DFT results

PdTiSi (space group P6̄2m), (101̄0) surface plane, 3.7-Å-thick slab
functional: r2SCAN
electronic DOS in a window of about ±0.2 eV centered on the Fermi energy: 1.119 states/eV per atom

Co₄YBaP₄ (space group P4/mmm), (101) surface plane, 7.0-Å-thick slab
functional: HSE06
electronic DOS in a window of about ±0.2 eV centered on the Fermi energy: 0.215 states/eV per atom

Ni₂Pt₆Nb (space group C2/m), (100) surface plane, 16.5-Å-thick slab
functional: r2SCAN
electronic DOS in a window of about ±0.2 eV centered on the Fermi energy: 0.882 states/eV per atom

MoTaN (space group Cm), (010) surface plane, 5.9-Å-thick slab
functional: r2SCAN+D3(BJ)
remark: doubtful: the cells may differ in a second way, such as a distortion that only some of them made, so their differences needn't come from the stated change
electronic DOS in a window of about ±0.2 eV centered on the Fermi energy: 0.551 states/eV per atom

IrScY (space group P6̄2m), (101̄0) surface plane, 6.1-Å-thick slab
functional: HLE17
electronic DOS in a window of about ±0.2 eV centered on the Fermi energy: 1.331 states/eV per atom

CoMnS₂ (space group P4̄m2), two-dimensional crystal, 1-layer-thick film
functional: rev-vdW-DF2
electronic DOS in a window of about ±0.2 eV centered on the Fermi energy: 0.691 states/eV per atom

Ti3Nb2C4 (space group C2/m), (001) surface, 6.5 Å film
functional: N12
electronic DOS in a window of about ±0.2 eV centered on the Fermi energy: 0.811 states/eV per atom

Ni₃Pt₂ (space group I4/mmm), (110) surface plane, 5.7-Å-thick slab
functional: r2SCAN+rVV10
electronic DOS in a window of about ±0.2 eV centered on the Fermi energy: 1.038 states/eV per atom
spin polarization near the Fermi level: -56.92 %
largest local magnetic moment (spin contribution): 1.062 μ_B

Cu₂Ag₃ (space group I4/mmm), (110) surface plane, 5.9-Å-thick slab
functional: LDA
remark: doubtful
electronic DOS in a window of about ±0.2 eV centered on the Fermi energy: 0.336 states/eV per atom

CuMgS₂ (space group P3m1)
functional: MGGAC
electronic DOS in a window of about ±0.2 eV centered on the Fermi energy: 0.653 states/eV per atom
average v_F: 2.834 10⁵ m/s

Ni₂Ru₅ (space group R3̄m), (112̄0) surface plane, 4.0-Å-thick slab
functional: r2SCAN
electronic DOS in a window of about ±0.2 eV centered on the Fermi energy: 1.370 states/eV per atom

BiRu₂Sc (space group Fm3̄m)
functional: PBEsol
electronic DOS in a window of about ±0.2 eV centered on the Fermi energy: 0.163 states/eV per atom
shear modulus (VRH average): 92.46 GPa
Young's modulus (Voigt–Reuss–Hill average): 236.3 GPa
stiffness matrix element C11: 304.9 GPa
stiffness matrix element C12: 113.7 GPa
stiffness matrix element C44: 90.43 GPa

Ni₃Sb (space group I4/mmm)
functional: EV93
electronic DOS in a window of about ±0.2 eV centered on the Fermi energy: 0.549 states/eV per atom

NbPd8 (space group I4/mmm), (100) surface, 12.4 Å film
functional: r2SCAN
electronic DOS in a window of about ±0.2 eV centered on the Fermi energy: 0.835 states/eV per atom

Pd₂Ge (space group I4/mmm), (100) surface plane, 13.9-Å-thick slab
functional: PBEsol
electronic DOS in a window of about ±0.2 eV centered on the Fermi energy: 0.421 states/eV per atom

Ir2Zn2B (space group P4/mbm)
functional: HSE06
electronic DOS in a window of about ±0.2 eV centered on the Fermi energy: 0.310 states/eV per atom

Ag3Cu7 (space group P4/mmm)
functional: optPBE-vdW
electronic DOS in a window of about ±0.2 eV centered on the Fermi energy: 0.304 states/eV per atom

RhSn2 (space group Fm-3m)
functional: HSE06
electronic DOS in a window of about ±0.2 eV centered on the Fermi energy: 0.314 states/eV per atom
average v_F: 10.25 10⁵ m/s

Al₄Ag₂La₃ (space group C2/m)
functional: PBEsol
electronic DOS in a window of about ±0.2 eV centered on the Fermi energy: 0.679 states/eV per atom

CaY4Rh5 (space group P4/mmm)
functional: optB88-vdW
electronic DOS in a window of about ±0.2 eV centered on the Fermi energy: 0.445 states/eV per atom

SnNi₂U₂ (space group P4/mbm)
functional: LDA
electronic DOS in a window of about ±0.2 eV centered on the Fermi energy: 1.902 states/eV per atom
spin polarization near the Fermi level: 42.11 %
largest local magnetic moment (spin contribution): 0.588 μ_B

La2Co2Ge2N (space group C2/m), (010) surface, 9.8 Å film
functional: LDA
electronic DOS in a window of about ±0.2 eV centered on the Fermi energy: 0.875 states/eV per atom

YHfCu4 (space group P4/mmm)
functional: HSE06
electronic DOS in a window of about ±0.2 eV centered on the Fermi energy: 0.326 states/eV per atom

AuNi₂La₂ (space group Cmmm), (100) surface plane, 7.8-Å-thick slab
functional: HSEsol
electronic DOS in a window of about ±0.2 eV centered on the Fermi energy: 0.554 states/eV per atom

GaPdMg (space group I4mm), (100) surface plane, 4.9-Å-thick slab
functional: rMS-RPBEl
remark: doubtful
electronic DOS in a window of about ±0.2 eV centered on the Fermi energy: 0.474 states/eV per atom

Mn3Co2 (space group C2/m), (100) surface, 8.2 Å film
functional: LDA
remark: doubtful
electronic DOS in a window of about ±0.2 eV centered on the Fermi energy: 1.649 states/eV per atom

Pd2AuCu2, (001) film, about 9 Å thick ({110} on the underlying tetragonal axes), with Pt for the outermost Pd
functional: r2SCAN
electronic DOS in a window of about ±0.2 eV centered on the Fermi energy: 0.635 states/eV per atom

In₃AsSb₂ (space group C2/m), (100) surface plane, 9.1-Å-thick slab
functional: optB88-vdW
electronic DOS in a window of about ±0.2 eV centered on the Fermi energy: 0.428 states/eV per atom

Ni₃Sc₂Y (space group P4/mmm)
functional: LDA
electronic DOS in a window of about ±0.2 eV centered on the Fermi energy: 0.699 states/eV per atom

AlAg₂Y₃ (space group P4/mmm), (110) surface plane, 10.1-Å-thick slab
functional: PBEsol
electronic DOS in a window of about ±0.2 eV centered on the Fermi energy: 0.939 states/eV per atom

Al₅Ag₄ (space group P1̄), (010) surface plane, 8.5-Å-thick slab
functional: PBEsol
electronic DOS in a window of about ±0.2 eV centered on the Fermi energy: 0.299 states/eV per atom

AuZr (space group P4/mmm), (101) surface plane, 9.8-Å-thick slab
functional: SCAN+rVV10
electronic DOS in a window of about ±0.2 eV centered on the Fermi energy: 1.126 states/eV per atom